Simulation summary

Within r2SCAN+rVV10, C10H8Br4Cu2S8 (P21/c) is found to have an absorption cross section per particle volume (C_abs/V) for a small sphere immersed in water, 400 to 700 nm of 4.9 μm²/μm³ and an absorption cross section per particle volume (C_abs/V) for a small sphere immersed in water, 700 to 1350 nm of 4.1 μm²/μm³.